First-principles data

Task: estimate the DFT-r2SCAN result for an O atom (bonded to 1 In, 1 Ga and 2 Zn at 1.90 to 2.38 Å) in a-InGaZnO (In:Ga:Zn = 2:1:3) (defect-free, quenched sample 2) (remark: such values missed their lab check; a learned potential made the glass).
Answer: quadrupole coupling C_Q of ¹⁷O -2.92 MHz and field-gradient asymmetry η 0.60

Q: What does HSE06 (partly with r2SCAN force constants) + T-matrix and Boltzmann transport give for tantalum at the indium position in zincblende indium phosphide (charge +2, no free-carrier scattering, 1e20 defects/cm³) (remark: the same calculation in r2SCAN missed its lab check on dopants that give free carriers; the defect's scattering is probably a little low; from a small supercell, whose images affect the defect strongly)?
A: The mean phonon-defect scattering rate from the force-constant change alone (0.5 THz) is 0.049 ns⁻¹, the mean phonon-defect scattering rate from the force-constant change alone (1 THz) is 1.4 ns⁻¹, the mean phonon-defect scattering rate from the force-constant change alone (1.5 THz) is 17 ns⁻¹, the mean phonon-defect scattering rate from the force-constant change alone (2 THz) is 52 ns⁻¹ and the mean phonon-defect scattering rate from the force-constant change alone (3 THz) is 72 ns⁻¹.

Q: What does PBEsol ΔSCF on HSE06 geometries give for a Hf atom (bonded to 6 O at 1.95 to 2.80 Å; 4.8 Å into the amorphous HfO2 from the SiO2/HfO2 interface nearest the channel's lower face) in a stack of Si(001)/SiO2/HfO2 structure with aluminum incorporated in the gate dielectric (remark: atoms' shifts narrowly missed their lab check; one small model of the interface; a final state kept from drawing electrons into an empty level; the frozen core made Hf's shifts 21% too large in test molecules)?
A: The core-level Hf 4f binding-energy shift (relative to the mean line inside the amorphous HfO2) is -0.14 eV, the initial-state part of the Hf 4f shift (relative to the mean line inside the amorphous HfO2) is -0.23 eV and the final-state (screening) part of the Hf 4f shift (relative to the mean line inside the amorphous HfO2) is 0.09 eV.

Task: estimate the LAK + Landauer transport result for substitutional Cu on the Ni site of the Σ9(221)[1-10] symmetric tilt grain boundary in CsCl-type NiAl (4.06 solute atoms per nm²) (remark: the same calculation in r2SCAN missed its lab check on pure metals' clean boundaries; a lower structure may exist; may not be converged).
Answer: specific resistance added to the clean boundary's -0.14 fΩ m², specific resistance 1.04 fΩ m², mean electron reflection probability 52.4 % and Landauer conductance per area 0.5036 ×10¹⁵ S/m²

Q: What does r2SCAN+rVV10 on r2SCAN geometries give for interstitial Na in a-Si:H with 10 at.% H (Fermi level at mid-gap) (remark: not checked against measurements; a learned potential made the glass)?
A: The most stable charge state is 1 e.

Task: estimate the transition-state theory on optB88-vdW//r2SCAN+rVV10 (no better than guessing on published processes) result for the initial uptake of (ethylcyclopentadienyl)(pyrrolyl)ruthenium after the inhibitor aniline (100 Pa; a layer with a one-molecule gap in each cell wherever it stays) on bare Ru(0001) vs. methylated amorphous SiO2 standing in for SiOCH, σ(Si-CH3) = 2.8 nm⁻², σ(OH) = 1.4 nm⁻² (precursor at 10 Pa) (remark: r2SCAN+rVV10 missed its lab check on sticking probabilities; first steps on ideal surfaces, not a film's selectivity; one patch of a glass that a learned potential made; the slab may have a lower form; this approach missed its lab check on selectivity; uptake on Ru(0001) may be too high; uptake on SiOCH is rough).
Answer: log10 of the uptake rate on Ru(0001) over that on SiOCH (150 °C) 10.0, log10 of the uptake rate on Ru(0001) over that on SiOCH (250 °C) 8.2 and log10 of the uptake rate on Ru(0001) over that on SiOCH (350 °C) 7.0

Task: estimate the PBE0-D3(BJ) result for the gas-phase reaction HfCl4 → HfCl3 + Cl.
Answer: Hf-Cl distance to the leaving ligand in the reactant 2.302 Å, total Wiberg-Mayer bond order to the leaving ligand 1.08, relaxed force constant of the bond that breaks 263 N/m, Bader charge on the leaving ligand in the reactant -0.61 e and electronic dissociation energy to unrelaxed fragments 531 kJ/mol

Q: What does optB88-vdW//r2SCAN+rVV10 give for the reaction [C2F3O2]* + Hf(NMe2)4 → NMe2* + [C2F3O2]Hf(NMe2)3* (Hf(NMe2)4 = tetrakis(dimethylamido)hafnium) at a full inhibitor layer of CF3COOH (bound by CF3COOH → C2O2F3* + ½ H2; 6.1 per nm²) on bare Cu(111) (1.48 nm² cell) (remark: not checked against measurements; a lower path may exist; from a constrained structure, not a true saddle; the adsorbed precursor is ionized, so this holds only at about one per cell)?
A: The activation barrier (from the adsorbed state) is 5.12 eV.

Task: estimate the r2SCAN+rVV10 result for wurtzite AlN with La on 4.17% of the cation sites (stress-free, one quasi-random Al46La2N48 cell, uniform polarization reversal through the layered hexagonal structure).
Answer: mean travel of the anions relative to the cations 1.189 Å and effective charge of an anion over its travel -2.96 e

Q: What does r2SCAN with HSE06 band edges give for N on O's site in monoclinic ZrO2 in P21/c (on the 4e site with 3 Zr + 1 O neighbours at a mean 2.21 Å) (remark: this method missed its lab check on levels)?
A: The zero phonon line (electron capture at charge 0) is 3.16 eV, the relaxation energy (electron capture at charge 0) is 0.99 eV, the mean phonon energy (electron capture at charge 0) is 55 meV, the lower bound on the Huang Rhys factor (electron capture at charge 0) is 18.0, the classical barrier to nonradiative capture (electron capture at charge 0) is 1.20 eV and the emission width at 300 K (electron capture at charge 0) is 0.62 eV.

Q: What does DFT (LDA) give for dysprosium-doped wurtzite AlN (33.3% of cation sites) (stress-free, one quasi-random Al32Dy16N48 cell, uniform polarization reversal through the layered hexagonal structure) (remark: not checked against measurements)?
A: The switching barrier is 186.3 meV per formula unit, the energy of the reversed state relative to the start, with the dopants left in place is 1.9 meV per formula unit and the spontaneous polarization (half the charge switched along c) is 108.0 μC/cm².

Q: What does r2SCAN+rVV10 give for the reaction SiH2Cl2(g) → SiHCl2* + H* (dissociative adsorption; SiHCl2 goes to the Ge atom and H to the Si atom) at the two atoms of one dimer (bare Si and bare Ge) on clean Si(001)-(2×1) (2.36 nm² cell)?
A: The Si-Ge distance at the transition state (a bond that the reaction forms) is 2.70 Å, the H-Si distance at the transition state (a bond that the reaction forms) is 1.60 Å, the Si-H distance at the transition state (a bond that the reaction breaks) is 1.72 Å and the lower bound on the transition state's imaginary frequency is 83 cm-1.

Q: What does PBEsol ΔSCF on r2SCAN+rVV10 geometries give for a surface Ga atom (bonded to 4 O, and to F of the adsorbate; 2.2 Å below the adsorbate-free surface's top heavy atom) beside intact adsorbed SiF4 on pristine am-InGaZnO4 surface (coverage 0.86 per nm²) (remark: its lab check passed, but had no case like this; one small patch, and a learned potential made the glass; its calibration, in a metal, may not carry over)?
A: The core-level Ga 2p3/2 binding energy (from the vacuum level of the adsorbate-free surface, calibrated to one measured line) is 1123.54 eV.

Task: estimate the transition-state theory on rev-vdW-DF2//r2SCAN+rVV10 result for the reaction O-H* + Hf(OtBu)4 → O-Hf(OtBu)3* + tBuOH (Hf(OtBu)4 = tetrakis(tert-butoxo)hafnium) on amorphous HfO2 with 6.7×10¹⁴ OH/cm² (2.39 nm² cell, gas at 10 Pa) (remark: this method missed its lab check on sticking probabilities; one patch of a glass that a learned potential made).
Answer: Arrhenius activation energy of the reaction from the adsorbed state (250 °C) 0.23 eV, log10 of the rate constant of the reaction from the adsorbed state in s⁻¹ (250 °C) 11.1 and log10 of the reaction probability per collision (250 °C) 0.0

Q: What does DLPNO-CCSD(T)/CBS//B3LYP-D4 plus ωB97M-V/SMD solvation give for the formation of SiH3Cl and GeH2Cl(SiH3) from Cl2 and GeH2(SiH3)2 in aqueous solution (undissociated molecules at 1 mol/L in pure water, no explicit solvent) (remark: checked against only a few measurements)?
A: The Gibbs energy of reaction at 25 °C is -324.9 kJ/mol.

Task: estimate the PBEsol ΔSCF on r2SCAN geometries result for a defect pair of carbon at the oxygen position and carbon at the aluminum position in α-alumina in R-3c (charge +3, atom: C with 2 O at 1.48 to 1.51 Å, 1 C at 1.49 Å and 1 Al at 2.16 Å, part of the defect) (remark: such values missed their lab check; less sure, as charge may have moved towards the hole).
Answer: core-level C 1s binding-energy shift (relative to C on Al's site at charge +1) -3.07 eV

Q: What does DFT-HSE06 give for an O vacancy in amorphous In-Ga oxide (In:Ga = 1:2) (mean over sites) (remark: a learned potential made the glass; not checked against measurements; the RPA puts such levels lower in energy; some of its traps are shallow in r2SCAN, and may ionise in a larger cell)?
A: The transition level below conduction band (+2/0) is 0.06 eV, the transition level below conduction band (+2/0, after any downhill hop at each charge) is -0.10 eV and the transition level below conduction band (+2/0, with both charges kept at one site) is 0.23 eV.

Q: What does rev-vdW-DF2 give for solid Si4O4Cl8 (SMILES Cl[Si]1(Cl)O[Si](Cl)(Cl)O[Si](Cl)(Cl)O[Si](Cl)(Cl)O1) (molecular crystal, space group P-1, 1 formula unit per primitive cell)?
A: The density is 2.087 g/cm³ and the lowest optical phonon wavenumber at Γ is 36 cm-1.

Q: What does rev-vdW-DF2 give for CH3 adsorbed on Ni-terminated δ-Ni2Si(100) (axes b < a < c) (remark: this method missed its lab check on binding energies)?
A: The harmonic free energy of adsorption at 10 Pa (200 °C) is -0.91 eV, the harmonic free energy of adsorption at 10 Pa (300 °C) is -0.66 eV and the harmonic free energy of adsorption at 10 Pa (400 °C) is -0.42 eV.

Q: What does r2SCAN+rVV10 give for a Mo atom (in F4Mo; bonded to 4 F, and to Mo of the surface) of reacted MoF6 (split into F4Mo (on Mo) and 2 × F (on Mo)) on bare Mo(110) surface (coverage 0.89 per nm²) (remark: other products may be lower)?
A: The shortest bond length Mo-F is 1.87 Å, the longest bond length Mo-F is 2.01 Å, the bond length Mo-Mo (to the surface) is 2.46 Å and the height above the adsorbate-free surface's top heavy atom is 2.1 Å.

Q: What does ωB97M-V//ωB97X-D3(BJ) give for the gas-phase dissociation InH3(OH2)⁺ (in loosely held pieces) → InH3⁺ (as loosely held pieces) + H2O (remark: not checked against measurements)?
A: The dissociation energy at 0 K is 1.22 eV.

Task: estimate the r2SCAN + harmonic transition-state theory result for an O vacancy near the interface of amorphous Al2O3 on amorphous InGa3Zn2O8 (1.9 Å into the amorphous Al2O3 from interface 2, total charge +2, reaction: H in the O vacancy + H on a nearby anion → the vacancy + H2) (remark: one path at one site in one model; only H's modes are counted; no tunnelling; not checked against measurements).
Answer: kinetic isotope effect on the forward rate, hydrogen over deuterium (at 125 °C) 2.4, kinetic isotope effect on the forward rate, hydrogen over deuterium (at 400 °C) 1.9, kinetic isotope effect on the reverse rate, hydrogen over deuterium (at 125 °C) 1.3 and kinetic isotope effect on the reverse rate, hydrogen over deuterium (at 400 °C) 1.6

Task: estimate the RPBE on r2SCAN geometries result for Si substituted at the Ti position in non-crystalline TiSi (mean over sites) (remark: not checked against measurements; a learned potential made the glass).
Answer: substitution energy (against bulk Si and bulk Ti) 1.49 eV

Q: What does TASK give for an H interstitial near where Al2O3 meets the (0001) face of GaN (4.6 Å into the amorphous Al2O3 from interface 2, the N face, (000-1), of GaN against Al2O3, bonded to 1 O at charge +1, bonded to 1 Al at charge -1) (remark: one site in one model; one charge is only metastable; its depth differs with its charge; the same calculation in HSE06 missed its lab check)?
A: The transition level above valence band of GaN (+1/0) is 4.06 eV.